Computed values

Calculations on a free-standing (010) film of 6 cation layers cut from polar orthorhombic (Pca21) Hf0.5Zr0.5O2 (polar axis c, Hf and Zr in alternate planes, with 1 × (O replaced by 2 Cl) on each face per 27 Å² cell) with one-shot HSE06 on r2SCAN+rVV10 orbitals and geometries (remark: not checked against measurements; the bare film is only metastable) yield a surface reaction energy for HCl on the bare film, per O swapped for 2 Cl with H₂O eliminated (negative if downhill) of -1.339 eV and an IP − IP_bare (each from the bulk valence band edge and averaged over both faces) of 1.16 eV.
Calculations on a vacuum-separated ZrO₂ (010) slab containing 6 cation planes and constructed from the non-centrosymmetric orthorhombic structure (space group Pca2_1) (bulk P along [001], NH₃ surface density of 2 per 27 Å² on each of the two faces) with PBEsol on r2SCAN+rVV10 geometries (remark: not checked against measurements; the bare film is only metastable) yield a binding energy per adsorbed NH₃ relative to the pristine film (negative for favorable binding) of -1.171 eV.
With r2SCAN+rVV10, we obtain for a vacuum-separated HfO₂ (011) slab containing 8 cation planes and constructed from the non-centrosymmetric orthorhombic structure (space group Pca2_1) (ε_biaxial = +1.5%, 1 OH⁻(ads) on P+ and 1 H⁺(ads) on P− per cell of area 38 Å², polar axis ∥ [001]) (remark: not checked against measurements; the bare film is only metastable) an energy of reaction of the pristine film with H₂O, per charge pair formed on its faces (negative if exothermic) of -2.883 eV.